W3MoSe3Te5 (Pm) was studied in r2SCAN+rVV10, where its DOS near EF (about ±0.4 eV) equals 0.224 states/eV per atom.
Within r2SCAN+D3(BJ), AuScF4 (gold scandium fluoride) (Cmmm) is found to have a formation energy per atom of -2.81 eV atom⁻¹.